First-principles data

A Hg atom occupying an Ag lattice site in rhombohedral Sr$_{2}$AgO$_{2}$Br (R$\bar{3}$m, #166) (1 in 4) was studied in r2SCAN, where its net magnetic moment of the simulation cell (spin only) equals 1 μ_B and its maximum atom-resolved spin moment equals 0.276 μ_B.
Neutral In on the Sc site in tetragonal ScRhIn$_{5}$ (P4/mmm, #123) (28-atom cell) was studied in PBEsol, where its average DOS within approximately ±0.4 eV of the Fermi level equals 0.385 states/eV per atom.